Calculated properties

We ran HSE06 hybrid DFT on Ca₂Ge₄Pt₃Zr (space group No. 115) and found that its energy of formation is -0.85 eV/atom. When TlInSe (space group C2/m) is calculated with GGA-PBEsol, the energy of formation is -0.30 eV/atom. When Cs₂In₃ (space group No. 139) is calculated with LDA+SOC, the energy of formation is -0.25 eV/atom. We ran DFT-LDA on Cd₃MgS₂Se₄Zn₂ (space group No. 8) (remark: doubtful: it includes the strain energy of another functional's geometry) and found that its energy of formation is -0.74 eV/atom. When AgCl₆FrKSc (space group No. 216) is calculated with PET-MAD-S 1.6 (machine-learned potential), the energy of formation is -2.07 eV/atom. We ran r2SCAN meta-GGA on ordered Sn₀.₄Ge₀.₃Si₀.₃ (space group No. 44) and found that its energy of formation is 0.11 eV/atom. We ran PET-MAD-S 1.6 (machine-learned potential) on AlCu₅Zn₂ (space group No. 139) and found that its energy of formation is -0.15 eV/atom. When Hf2ZrSnSe3S5 (space group P1) is calculated with r2SCAN+rVV10, the energy of formation is -1.40 eV/atom. We ran HSE06 hybrid DFT on Ag₈BaSrZn₂ (space group No. 187) and found that its energy of formation is -0.18 eV/atom. When ordered Ta₀.₂₅Nb₀.₇₅S₂ (space group No. 44) is calculated with rev-vdW-DF2, the energy of formation is -1.22 eV/atom. When Al₃GaInP₅ (space group No. 160) is calculated with r2SCAN meta-GGA, the energy of formation is -0.60 eV/atom. We ran GGA-PBEsol on NaAgGa2Te4 (space group I-42m) and found that its energy of formation is -0.32 eV/atom. We ran DFT-LDA on Ir₂MgO₆ (space group No. 136) (remark: doubtful: it includes the strain energy of another functional's geometry) and found that its energy of formation is -1.59 eV/atom. We ran r2SCAN meta-GGA on Cd₂CuGaSTe₃ (space group No. 8) and found that its energy of formation is -0.49 eV/atom. When AuInPd₄ (space group No. 12) is calculated with SevenNet-l3i5 (machine-learned potential), the energy of formation is -0.33 eV/atom. We ran GGA-PBEsol on KLiTe₂Zn (space group No. 12) and found that its energy of formation is -0.79 eV/atom. We ran r2SCAN+D3(BJ) on Ag₂Ga₂SSe₃ (space group No. 5) and found that its energy of formation is -0.56 eV/atom. We ran r2SCAN meta-GGA on SrSiBi2O8 (space group P-3) and found that its energy of formation is -1.60 eV/atom. We ran MS-PBEl on CdLi₂S₄Si (space group No. 82) (remark: doubtful: it includes the strain energy of another functional's geometry) and found that its energy of formation is -0.99 eV/atom. We ran GGA-PBEsol on CsI₅Tl₄ (space group No. 71) and found that its energy of formation is -0.92 eV/atom. We ran PET-OMat-S (machine-learned potential) on Ba₆IrPt (space group No. 148) and found that its energy of formation is -0.32 eV/atom. When AsCuNa₂ (space group No. 63) is calculated with HSE06 hybrid DFT (remark: doubtful: it includes the strain energy of another functional's geometry), the energy of formation is -0.46 eV/atom. We ran HSE06 hybrid DFT on Bi₂O₉Si₃ (space group No. 176) (remark: doubtful: it includes the strain energy of another functional's geometry) and found that its energy of formation is -2.37 eV/atom. We ran r2SCAN meta-GGA on Pd₄Sb₄Ti₃ (space group No. 121) and found that its energy of formation is -0.67 eV/atom. We ran HSE06 hybrid DFT on AlGaNiRu (space group No. 47) and found that its energy of formation is -0.72 eV/atom. We ran GGA-PBEsol on ScAl2Te4 (space group Imma) and found that its energy of formation is -0.60 eV/atom. We ran GGA-PBEsol on Sc3AlO6 (space group Cmc21) and found that its energy of formation is -3.43 eV/atom. When Ta4Mo5 (space group I4/mmm) is calculated with HSE06 hybrid DFT (remark: doubtful: it includes the strain energy of another functional's geometry), the energy of formation is -0.13 eV/atom. We ran HSE06 hybrid DFT on MgV2O5 (space group Cmcm) and found that its energy of formation is -2.72 eV/atom. When Al₂AsB₂N₃ (space group No. 8) is calculated with PET-OMAD-S (machine-learned potential), the energy of formation is -0.63 eV/atom. When MnN₂Ni (space group No. 122) is calculated with HSE06 hybrid DFT (remark: doubtful: it includes the strain energy of another functional's geometry), the energy of formation is 0.55 eV/atom. When Y2CF2 (space group P-3m1) is calculated with GGA-PBEsol, the energy of formation is -2.47 eV/atom.